DFT results

Lu2NBi [P4/nmm] | MS0 (remark: doubtful: it includes the strain energy of another functional's geometry) | formation energy from the elements -1.29 eV per atom
CsCl-type cobalt monosilicide [Pm-3m], -4.5% biaxial strain in the (001) plane, other dimensions held | DFT-PBEsol | net magnetization 0.19 μ_B/atom